Simulation summary

When a nanosheet of monoclinic TiSn₂TaS₈ (P2/m) (3 layers) is calculated with HSEsol, the density of states within about 0.2 eV of the Fermi level is 0.124 states/eV per atom.
We ran r²SCAN+rVV10 on a (100)-oriented surface of tetragonal KAg₂PSe₄ (I4̄2m) (13.7 Å film) and found that its electron affinity is 3.62 eV.